Computed values

Formula; Case; Method; Remark; Core-level C 1s binding-energy shift (relative to C bonded to 4 H in gaseous CH4) [eV]; Initial-state part of the C 1s shift (relative to C bonded to 4 H in gaseous CH4) [eV]; Final-state (screening) part of the C 1s shift (relative to C bonded to 4 H in gaseous CH4) [eV]
hydroxylated α-cristobalite SiO₂(101) (single silanols, 4.9 OH/nm²); "C atom (in C5H7CuO2; bonded to O and 2 C; one of 2 alike) of the adsorbed product of the step O-H* + Cu(acac)2 → O-Cu(acac)* + Hacac, coverage 0.61 × 10¹⁴ cm⁻²"; r²SCAN ΔSCF on r²SCAN+rVV10 geometries; "not checked against measurements; the product may have lower forms"; 2.08; 4.19; -2.11